Computed values

cubic chromium tin silicide (Cr$_{12}$SnSi$_3$) (space group Fm$\bar{3}$) | OFR2 (remark: doubtful: it includes the strain energy of another functional's geometry) | ΔH$_{mix}$ relative to Cr$_3$Si (Pm$\bar{3}$n) and Cr$_3$Sn (Pm$\bar{3}$n) 8.921 meV/atom